DFT results

At the r2SCAN+rVV10 level, O17 Pb15 Ti1 (Pmm2) shows a hole mass parallel to the c-axis of 1.4 m_0, a hole effective mass along [100] of 2.2 m_0 and a b-axis hole mass mh,b of 6.2 m_0. According to r2SCAN+rVV10, Sb2 Se3 (Fdd2) has a b-axis hole mass mh,b of 0.059 m_0, a hole effective mass along [100] of 0.58 m_0 and a hole mass parallel to the c-axis of 0.67 m_0. At the DFT-r2SCAN level, SrBe2H6 (C2/m) shows a hole mass along an axis tilted 4° from [101] of 0.62 m_0, a b-axis hole mass mh,b of 1.7 m_0 and a hole mass along an axis tilted 12° from [10−1] of 1.9 m_0. According to DFT-r2SCAN, Ce1 F5 Tl1 (Immm) has a hole mass parallel to the c-axis of 1.3 m_0 and a hole effective mass along [100] of 1.9 m_0. At the DFT-r2SCAN level, ordered K1.5Na0.5BO3 (P-3m1) shows a m* of holes parallel to the (001) plane of 3.6 m_0 and a hole mass parallel to the c-axis of 42 m_0. According to r2SCAN+rVV10, Ba1 Rb1 Sb1 (P63/mmc) has a m* of holes parallel to the (001) plane of 0.40 m_0 and a hole mass parallel to the c-axis of 0.12 m_0. According to r2SCAN+rVV10, Cs4PbO4 (P21/c) has a hole mass along an axis tilted 6° from [10−1] of 17 m_0, a b-axis hole mass mh,b of 18 m_0 and a hole mass along an axis tilted 7° from [101] of 21 m_0. At the DFT-r2SCAN level, GeSiO4 (P3121) shows a m* of holes parallel to the (001) plane of 17 m_0 and a hole mass parallel to the c-axis of 4.3 m_0. At the r2SCAN+rVV10 level, Br6 Cs3 La1 (C2/c) shows a hole mass parallel to the c-axis of 3.0 m_0. At the r2SCAN+U+rVV10 level, Cs2MnAuCl6 (I4/mmm) shows a m* of holes parallel to the (001) plane of 0.78 m_0 and a hole mass parallel to the c-axis of 0.41 m_0. At the DFT-r2SCAN level, Ag1 Al1 Mg2 S4 (I-42m) shows a m* of holes parallel to the (001) plane of 1.9 m_0 and a hole mass parallel to the c-axis of 5.5 m_0. At the r2SCAN+rVV10 level, As2 Si1 (Pnma) shows a hole mass parallel to the c-axis of 0.17 m_0, a b-axis hole mass mh,b of 0.85 m_0 and a hole effective mass along [100] of 4.3 m_0. According to r2SCAN+rVV10, Br1 Cl2 Fr1 (R-3m) has a m* of holes parallel to the (001) plane of 3.8 m_0 and a hole mass parallel to the c-axis of 1.7 m_0. At the DFT-r2SCAN level, Al1 S3 Y1 (R-3) shows a m* of holes parallel to the (001) plane of 1.7 m_0 and a hole mass parallel to the c-axis of 0.51 m_0. At the DFT-r2SCAN level, Li2PbZrF8 (I-4) shows a m* of holes parallel to the (001) plane of 16 m_0 and a hole mass parallel to the c-axis of 4.0 m_0. According to r2SCAN+rVV10, O3 Se1 Tl2 (C2/m) has a hole mass 10° off the c-axis of 0.80 m_0, a hole effective mass at 10° from the a* axis of 2.1 m_0 and a b-axis hole mass mh,b of 3.2 m_0. At the r2SCAN+rVV10 level, Li3 Pm2 Pr1 Te6 (C2/m) shows an out-of-plane hole effective mass (⊥ ab) of 0.23 m_0, a b-axis hole mass mh,b of 1.3 m_0 and a hole effective mass along [100] of 1.3 m_0. According to r2SCAN+rVV10, C17H16N2O3 (P-1) has an effective mass of holes at 18° to the ab-plane normal of 3.7 m_0 and a mh* (6° from b) of 11 m_0. According to r2SCAN+rVV10, Bi1 Cs1 Ge1 Te3 (P21/m) has a b-axis hole mass mh,b of 0.25 m_0, a hole effective mass along [101] of 0.68 m_0 and a hole mass along an axis tilted 16° from [10−1] of 11 m_0. At the r2SCAN+rVV10 level, C10H11BrClNO3 (P21) shows a hole mass 4° off the c-axis of 7.9 m_0 and a b-axis hole mass mh,b of 10 m_0. At the r2SCAN+rVV10 level, At1 Br2 Na1 (R-3m) shows a m* of holes parallel to the (001) plane of 1.4 m_0 and a hole mass parallel to the c-axis of 4.5 m_0. At the DFT-r2SCAN level, As3 La1 O9 (Cmcm) shows a hole effective mass along [100] of 1.3 m_0, a b-axis hole mass mh,b of 1.4 m_0 and a hole mass parallel to the c-axis of 13 m_0. At the r2SCAN+rVV10 level, Ce1 Na2 Nd1 Se4 (P2/m) shows a b-axis hole mass mh,b of 24 m_0. According to DFT-r2SCAN, Ag1 S3 Sn1 Y1 (Pnma) has a b-axis hole mass mh,b of 0.89 m_0, a hole mass parallel to the c-axis of 0.90 m_0 and a hole effective mass along [100] of 2.5 m_0.